DFT results

When Zr4SiTe2 (space group I4/mcm) is calculated with DFT-PBE, the net magnetization is 0.00 Bohr magnetons per atom.